DFT results

Q: What does r²SCAN give for Ti5FeSb2 (space group I4/mcm)?
A: The principal plasma energy ratio ħω_p,mid/ħω_p,max is 0.63, the solar absorption efficiency of a flat surface is 45 %, the light transmittance τ_v of a layer of thickness 200 nm under daylight illumination is 0.00 %, the plasmonic figure of merit −ε′/ε″ at 555 nm is 0.00, the spectral reflectance at 555 nm is 50 % and the reflectance contrast between polarisations at 555 nm is 3 points.

Q: What does r²SCAN give for V6Mo5Fe (space group Immm)?
A: The principal plasma energy ratio ħω_p,mid/ħω_p,max is 0.89, the solar absorption efficiency of a flat surface is 33 %, the light transmittance τ_v of a layer of thickness 10 nm under daylight illumination is 15 %, the plasmonic figure of merit −ε′/ε″ at 633 nm is 0.08, the spectral reflectance at 633 nm is 61 % and the reflectance contrast between polarisations at 633 nm is 1 points.

Q: What does r²SCAN give for DyCuGa3 (space group I-4m2)?
A: The principal plasma energy ratio ħω_p,mid/ħω_p,max is 1, the solar absorption efficiency of a flat surface is 43 %, the light transmittance τ_v of a layer of thickness 10 nm under daylight illumination is 22 %, the plasmonic figure of merit −ε′/ε″ at 300 nm is 0.31, the spectral reflectance at 300 nm is 54 % and the reflectance contrast between polarisations at 300 nm is 4 points.

Q: What does r²SCAN give for Cr5S8 (space group C2/m) (remark: only rough, in a semimetal)?
A: The principal plasma energy ratio ħω_p,mid/ħω_p,max is 0.90.

Task: estimate the r²SCAN result for LaGeBi (space group Cmcm).
Answer: principal plasma energy ratio ħω_p,mid/ħω_p,max 0.88, solar absorption efficiency of a flat surface 42 %, light transmittance τ_v of a layer of thickness 10 nm under daylight illumination 31 %, plasmonic figure of merit −ε′/ε″ at 633 nm 0.00, spectral reflectance at 633 nm 50 % and reflectance contrast between polarisations at 633 nm 9 points

Task: estimate the r²SCAN result for inverse perovskite La3SnN.
Answer: principal plasma energy ratio ħω_p,mid/ħω_p,max 1, solar absorption efficiency of a flat surface 51 %, light transmittance τ_v of a layer of thickness 10 nm under daylight illumination 32 %, plasmonic figure of merit −ε′/ε″ at 633 nm 0.00, spectral reflectance at 633 nm 43 % and reflectance contrast between polarisations at 633 nm 0 points

Task: estimate the r²SCAN+rVV10 result for PbHgSe (space group Cmme).
Answer: principal plasma energy ratio ħω_p,mid/ħω_p,max 0.93, solar absorption efficiency of a flat surface 54 %, light transmittance τ_v of a layer of thickness 10 nm under daylight illumination 20 %, plasmonic figure of merit −ε′/ε″ at 633 nm 0.00, spectral reflectance at 633 nm 46 % and reflectance contrast between polarisations at 633 nm 11 points

Task: estimate the r²SCAN+rVV10 result for Sc3P (space group Pnma).
Answer: principal plasma energy ratio ħω_p,mid/ħω_p,max 0.82, solar absorption efficiency of a flat surface 49 %, light transmittance τ_v of a layer of thickness 10 nm under daylight illumination 37 %, plasmonic figure of merit −ε′/ε″ at 633 nm 0.07, spectral reflectance at 633 nm 50 % and reflectance contrast between polarisations at 633 nm 13 points

Q: What does r²SCAN+rVV10 give for Sc3Sb2Se (space group P-3m1)?
A: The principal plasma energy ratio ħω_p,mid/ħω_p,max is 1, the solar absorption efficiency of a flat surface is 57 %, the light transmittance τ_v of a layer of thickness 200 nm under daylight illumination is 0.00 %, the plasmonic figure of merit −ε′/ε″ at 555 nm is 0.00, the spectral reflectance at 555 nm is 39 % and the reflectance contrast between polarisations at 555 nm is 2 points.

Task: estimate the r²SCAN result for body-centered cubic Ta.
Answer: principal plasma energy ratio ħω_p,mid/ħω_p,max 1, solar absorption efficiency of a flat surface 32 %, light transmittance τ_v of a layer of thickness 200 nm under daylight illumination 0.00 %, plasmonic figure of merit −ε′/ε″ at 555 nm 0.00, spectral reflectance at 555 nm 33 % and reflectance contrast between polarisations at 555 nm 0 points

Q: What does r²SCAN give for Y2Co2Zn (space group Immm)?
A: The principal plasma energy ratio ħω_p,mid/ħω_p,max is 0.84, the solar absorption efficiency of a flat surface is 44 %, the light transmittance τ_v of a layer of thickness 200 nm under daylight illumination is 0.00 %, the plasmonic figure of merit −ε′/ε″ at 555 nm is 0.00, the spectral reflectance at 555 nm is 51 % and the reflectance contrast between polarisations at 555 nm is 8 points.

Task: estimate the r²SCAN result for Sc6Ni2Si (space group Immm).
Answer: principal plasma energy ratio ħω_p,mid/ħω_p,max 0.99, solar absorption efficiency of a flat surface 44 %, light transmittance τ_v of a layer of thickness 10 nm under daylight illumination 27 %, plasmonic figure of merit −ε′/ε″ at 633 nm 0.04, spectral reflectance at 633 nm 52 % and reflectance contrast between polarisations at 633 nm 10 points